Ta5Ru (P4/mmm, No. 123); hybrid DFT (HSE06) (remark: doubtful: it includes the strain energy of another functional's geometry); formation energy -0.27 eV/atom
CdZn2O3 (Fmmm, No. 69); DFT (LDA); volume 10.5 Å³/atom
Ti2Ru (I4/mmm, No. 139); DFT (r2SCAN); density of states within about 0.4 eV of the Fermi level 0.972 states/eV per atom
CsRbSn2Bi2 (Cm, No. 8); SCAN+rVV10 (remark: doubtful: it includes the strain energy of another functional's geometry); energy of mixing from CsSnBi and RbSnBi in the P63mc structure 2.001 meV/atom
Sr2Pt4Ga3Sn (P-4m2, No. 115), neutral Sn on the Pt site (site 3 of 3), 30-atom cell, from the pure elements; DFT (PBEsol) (remark: doubtful); formation energy 1.31 eV
CdIn4Sb4Se (Cm, No. 8); DFT (r2SCAN); volume 34.1 Å³/atom
Cu2GeTe3 (Cm, No. 8); PET-MAD-S 1.6 (machine-learned potential); shear modulus (Hill average) 22.55 GPa; Young's modulus (Hill average) 59.29 GPa; Poisson's ratio (Hill average) 0.315; longitudinal speed of sound in a polycrystal 3.729 km/s; transverse speed of sound in a polycrystal 1.939 km/s; elastic Debye temperature 215.7 K
Ba3CaMg2 (P4/mmm, No. 123); PET-OMat-S (machine-learned potential) (remark: without LO-TO splitting); highest zone-center phonon frequency 144 cm-1
B35 FeGe, Re atom occupying a Ge lattice site (site 2 of 2), 1 in 18; hybrid DFT (HSE06) (remark: doubtful: it includes the strain energy of another functional's geometry); substitution energy 1.91 eV
Hg4ZnCd5S6Te4 (Cm); DFT (r2SCAN); energy of mixing from Hg2Cd3S3Te2 and Hg2Zn3S3Te2 in the R3m structure -10.91 meV/atom
AgSO4 (I-4, No. 82); hybrid DFT (HSE06); density of states within about 0.4 eV of the Fermi level 0.359 states/eV per atom
Ca2LaNbO6 (Pc), Cl substituting for O (site 6 of 6), 1 in 24; DFT (r2SCAN); calculated widest gap near the Fermi level 3.481 eV; calculated gap between filled and empty levels 0.505 eV